DFT results

We ran r²SCAN ΔSCF on an O atom (of a hydroxyl; neighbours Zn at 1.91 Å (which has 4 O), Zn at 1.97 Å (4 O), Zn at 2.12 Å (5 O); H at 1.007 Å; 1.01 Å from the defect) at interstitial H (charge -1; as a hydroxyl; nearest metals Zn at 2.5 Å, Zn at 2.6 Å, Zn at 2.6 Å, In at 2.9 Å and In at 2.9 Å) in amorphous In-Ga-Zn-O (In:Ga:Zn = 5:1:3) (remark: a learned potential made the glass; metals trap two of the electrons, and in HSE06 such forms are almost never as stable as charge +1; includes a lasting rearrangement of the glass; without the cell's charged background, about 0.2 eV higher per unit of positive charge) and found that its O 1s binding energy relative to the average for oxygen in the defect-free film is 0.93 eV.
When an O atom (neighbours In at 2.02 Å (which has 6 O), In at 2.04 Å (5 O), In at 2.06 Å (4 O); 2.4 Å from the defect) at interstitial H (charge -1; as H on metal; nearest metals In at 1.9 Å, In at 2.0 Å, In at 3.2 Å, In at 3.4 Å and In at 3.5 Å) in amorphous In-Ga oxide (In:Ga = 3:1) is calculated with LAK ΔSCF on r²SCAN geometries (remark: not checked against measurements; a learned potential made the glass; usually not the lowest form at this charge; without the cell's charged background, about 0.2 eV higher per unit of positive charge), the O 1s binding energy relative to the average for oxygen in the defect-free film is -0.71 eV.